DFT results

Ni₆Fe₂O₉ (space group P-31m), couplings: orders-hse06, transition: Néel, kelvin: 300 by UppASD on a fit to orders in HSE06 -> frequency of the highest-energy spin-wave excitations at 300 K 21.6 THz, line width Δν of the topmost magnon mode at 300 K 2.7 THz, Néel point adopted for the spin-dynamics calculation 522 K
SrYCuFeO₅ (space group P4mm), couplings: orders-hse06, transition: Néel, kelvin: 300 by UppASD on a fit to orders in HSE06 -> frequency of the highest-energy spin-wave excitations at 300 K 76.0 THz, line width Δν of the topmost magnon mode at 300 K 4.1 THz, Néel point adopted for the spin-dynamics calculation 688 K